Crystal; Symmetry; Method; Result
Ho₃In; Pm-3m; PBEsol, quasi-harmonic to first order; "mean linear thermal expansivity at 300 K calculated with the PBEsol functional 12.8 ppm/°C; average linear thermal expansion coefficient from 300 to 1000 K calculated with PBEsol 13.2 ppm/°C; mode-averaged Grüneisen parameter at 300 K calculated with the PBEsol functional 1.33"
P₂V; C2/m; PBEsol, quasi-harmonic to first order; "mean linear thermal expansivity at 300 K calculated with the PBEsol functional 6.7 ppm/°C; average linear thermal expansion coefficient from 300 to 1000 K calculated with PBEsol 7.7 ppm/°C; mode-averaged Grüneisen parameter at 300 K calculated with the PBEsol functional 1.26; (∂P/∂T)_V at 300 K from PBEsol 3.27 MPa/K"
Mg4CuTl5; P4/m; PBEsol, quasi-harmonic to first order; "mean linear thermal expansivity at 300 K calculated with the PBEsol functional 28.1 ppm/°C; mode-averaged Grüneisen parameter at 300 K calculated with the PBEsol functional 1.92; (∂P/∂T)_V at 300 K from PBEsol 3.37 MPa/K"
GeLaRuSi; Cmcm; PBEsol, quasi-harmonic to first order; "mean linear thermal expansivity at 300 K calculated with the PBEsol functional 8.8 ppm/°C; average linear thermal expansion coefficient from 300 to 1000 K calculated with PBEsol 9.3 ppm/°C; mode-averaged Grüneisen parameter at 300 K calculated with the PBEsol functional 1.48"
Hf₆OsSb₂; P-62m; PBEsol, quasi-harmonic to first order; "mean linear thermal expansivity at 300 K calculated with the PBEsol functional 8.9 ppm/°C; average linear thermal expansion coefficient from 300 to 1000 K calculated with PBEsol 9.1 ppm/°C; mode-averaged Grüneisen parameter at 300 K calculated with the PBEsol functional 1.82"
CdNaSb; F-43m; PBEsol, quasi-harmonic to first order; "mean linear thermal expansivity at 300 K calculated with the PBEsol functional 20.8 ppm/°C; mode-averaged Grüneisen parameter at 300 K calculated with the PBEsol functional 1.51"
BiIrZr; F-43m; PBEsol, quasi-harmonic to first order; "mean linear thermal expansivity at 300 K calculated with the PBEsol functional 7.2 ppm/°C; average linear thermal expansion coefficient from 300 to 1000 K calculated with PBEsol 7.4 ppm/°C; mode-averaged Grüneisen parameter at 300 K calculated with the PBEsol functional 1.74"
half-Heusler RuSbZr; -; PBEsol, quasi-harmonic to first order; "mean linear thermal expansivity at 300 K calculated with the PBEsol functional 7.9 ppm/°C; average linear thermal expansion coefficient from 300 to 1000 K calculated with PBEsol 8.3 ppm/°C; mode-averaged Grüneisen parameter at 300 K calculated with the PBEsol functional 1.77"
GaLuTe₂; Fd-3m; PBEsol, quasi-harmonic to first order; "mean linear thermal expansivity at 300 K calculated with the PBEsol functional 17.4 ppm/°C; average linear thermal expansion coefficient from 300 to 1000 K calculated with PBEsol 17.6 ppm/°C; mode-averaged Grüneisen parameter at 300 K calculated with the PBEsol functional 1.45; (∂P/∂T)_V at 300 K from PBEsol 2.05 MPa/K"
BCTi₂; Cmcm; PBEsol, quasi-harmonic to first order; "mean linear thermal expansivity at 300 K calculated with the PBEsol functional 5.7 ppm/°C; average linear thermal expansion coefficient from 300 to 1000 K calculated with PBEsol 7.3 ppm/°C; mode-averaged Grüneisen parameter at 300 K calculated with the PBEsol functional 1.34"
GeZr; Fm-3m; PBEsol, quasi-harmonic to first order; "mean linear thermal expansivity at 300 K calculated with the PBEsol functional 7.7 ppm/°C; average linear thermal expansion coefficient from 300 to 1000 K calculated with PBEsol 8.2 ppm/°C; mode-averaged Grüneisen parameter at 300 K calculated with the PBEsol functional 1.39"
BeNbSi; P6₃/mmc; PBEsol, quasi-harmonic to first order; "mean linear thermal expansivity at 300 K calculated with the PBEsol functional 7.8 ppm/°C; average linear thermal expansion coefficient from 300 to 1000 K calculated with PBEsol 9.2 ppm/°C; mode-averaged Grüneisen parameter at 300 K calculated with the PBEsol functional 1.62"
Nb5B3C; Cmcm; PBEsol, quasi-harmonic to first order; "mean linear thermal expansivity at 300 K calculated with the PBEsol functional 4.9 ppm/°C; average linear thermal expansion coefficient from 300 to 1000 K calculated with PBEsol 6.0 ppm/°C; mode-averaged Grüneisen parameter at 300 K calculated with the PBEsol functional 1.45; (∂P/∂T)_V at 300 K from PBEsol 3.83 MPa/K"
Nb₅Sb₂Te₂; C2/m; PBEsol, quasi-harmonic to first order; "mean linear thermal expansivity at 300 K calculated with the PBEsol functional 8.4 ppm/°C; average linear thermal expansion coefficient from 300 to 1000 K calculated with PBEsol 8.8 ppm/°C; mode-averaged Grüneisen parameter at 300 K calculated with the PBEsol functional 1.38; (∂P/∂T)_V at 300 K from PBEsol 2.60 MPa/K"
Hg₃Sr₃TbTl; R-3m; PBEsol, quasi-harmonic to first order; "mean linear thermal expansivity at 300 K calculated with the PBEsol functional 20.7 ppm/°C; mode-averaged Grüneisen parameter at 300 K calculated with the PBEsol functional 1.78; (∂P/∂T)_V at 300 K from PBEsol 2.55 MPa/K"
C₂CoSc; Amm2; PBEsol, quasi-harmonic to first order; "mean linear thermal expansivity at 300 K calculated with the PBEsol functional 7.5 ppm/°C; average linear thermal expansion coefficient from 300 to 1000 K calculated with PBEsol 8.9 ppm/°C; mode-averaged Grüneisen parameter at 300 K calculated with the PBEsol functional 1.30; (∂P/∂T)_V at 300 K from PBEsol 3.85 MPa/K"
VFeP; Pnma; PBEsol, quasi-harmonic to first order; "mean linear thermal expansivity at 300 K calculated with the PBEsol functional 7.2 ppm/°C; average linear thermal expansion coefficient from 300 to 1000 K calculated with PBEsol 8.3 ppm/°C; mode-averaged Grüneisen parameter at 300 K calculated with the PBEsol functional 1.78; (∂P/∂T)_V at 300 K from PBEsol 5.66 MPa/K"
As₂La₃Si₂; R-3m; PBEsol, quasi-harmonic to first order; "mean linear thermal expansivity at 300 K calculated with the PBEsol functional 10.8 ppm/°C; average linear thermal expansion coefficient from 300 to 1000 K calculated with PBEsol 11.3 ppm/°C; mode-averaged Grüneisen parameter at 300 K calculated with the PBEsol functional 1.55; (∂P/∂T)_V at 300 K from PBEsol 2.44 MPa/K"
HoCuAgIn; P4/nmm; PBEsol, quasi-harmonic to first order; "mean linear thermal expansivity at 300 K calculated with the PBEsol functional 16.4 ppm/°C; average linear thermal expansion coefficient from 300 to 1000 K calculated with PBEsol 16.8 ppm/°C; mode-averaged Grüneisen parameter at 300 K calculated with the PBEsol functional 2.13; (∂P/∂T)_V at 300 K from PBEsol 4.66 MPa/K"
BMgPd₆Sn; F-43m; PBEsol, quasi-harmonic to first order; "mean linear thermal expansivity at 300 K calculated with the PBEsol functional 12.1 ppm/°C; average linear thermal expansion coefficient from 300 to 1000 K calculated with PBEsol 12.8 ppm/°C; mode-averaged Grüneisen parameter at 300 K calculated with the PBEsol functional 2.29; (∂P/∂T)_V at 300 K from PBEsol 5.97 MPa/K"
C₇Ge₂Nb₆Zr₃; R-3m; PBEsol, quasi-harmonic to first order; "mean linear thermal expansivity at 300 K calculated with the PBEsol functional 6.1 ppm/°C; average linear thermal expansion coefficient from 300 to 1000 K calculated with PBEsol 7.1 ppm/°C; (∂P/∂T)_V at 300 K from PBEsol 4.21 MPa/K"